First-principles data

Task: estimate the LDA result for a 2D sheet of In₄Al₃GaS₆Se₂ (remark: doubtful: it includes the strain energy of another functional's geometry).
Answer: alloy formation energy referenced to the corresponding In₂Ga₂S₃Se and In₂Al₂S₃Se sheets 5.314 meV atom⁻¹